{"formula": "ordered KLi₂Sb₀.₅As₀.₅", "sg": "Pmm2", "xc": "r2SCAN meta-GGA", "mean Bader effective charge QB of K [e]": 0.74, "mean Bader effective charge QB of Li [e]": 0.85, "mean Bader effective charge QB of Sb [e]": -2.44, "mean Bader effective charge QB of As [e]": -2.46}
{"formula": "Sc₂FeB₆", "sg": "Pbam", "xc": "r2SCAN meta-GGA", "400–700 nm absorption cross section per volume of a sphere in water in the small-particle limit [μm²/μm³]": 12, "700–1350 nm absorption cross section per volume of a sphere in water in the small-particle limit [μm²/μm³]": 3.9}